dissociation of adsorbed B2 into 2 adsorbed B atoms on Mo(321) by harmonic transition-state theory on rev-vdW-DF2 (remark: this method missed its lab check on barriers) => log10 of the forward rate constant in s⁻¹ at 200 °C 1.8, log10 of the forward rate constant in s⁻¹ at 300 °C 3.8, log10 of the forward rate constant in s⁻¹ at 400 °C 5.2, base-10 logarithm of the per-site reverse rate constant in s⁻¹ at 300 °C and unit coverages 5.2
CCHCH(C)O* → CCHCHO* + C* on Ir(111) by harmonic transition-state theory on optB88-vdW//rev-vdW-DF2 (remark: the same calculation in rev-vdW-DF2 missed its lab check on barriers) => log10 of the forward rate constant in s⁻¹ at 200 °C 8.0, log10 of the forward rate constant in s⁻¹ at 300 °C 8.9, log10 of the forward rate constant in s⁻¹ at 400 °C 9.6, base-10 logarithm of the per-site reverse rate constant in s⁻¹ at 300 °C and unit coverages 0.7
the reaction dmpd* + O* → CH3C(CH2)CHC(CH2)CH2* + OH* on Ru(10-15), dmpd: 2,4-dimethylpentadienyl by harmonic transition-state theory on optB88-vdW//rev-vdW-DF2 (remark: the same calculation in rev-vdW-DF2 missed its lab check on barriers) => log10 of the forward rate coefficient in s⁻¹ per surface site at 200 °C, for unit coverages of the reactants -5.2, log10 of the forward rate coefficient in s⁻¹ per surface site at 300 °C, for unit coverages of the reactants -2.0, log10 of the forward rate coefficient in s⁻¹ per surface site at 400 °C, for unit coverages of the reactants 0.2, base-10 logarithm of the per-site reverse rate constant in s⁻¹ at 300 °C and unit coverages 0.9
NH₃* + Cl* → NH₂* + HCl* on Rh(111) predosed to 6.0 Cl per nm², lateral cell area: 1.01 nm² by harmonic transition-state theory on RPBE//rev-vdW-DF2 => log10 of the forward rate coefficient in s⁻¹ per surface site at 200 °C, for unit coverages of the reactants -8.4, log10 of the forward rate coefficient in s⁻¹ per surface site at 300 °C, for unit coverages of the reactants -4.8, log10 of the forward rate coefficient in s⁻¹ per surface site at 400 °C, for unit coverages of the reactants -2.2, base-10 logarithm of the per-site reverse rate constant in s⁻¹ at 300 °C and unit coverages 6.7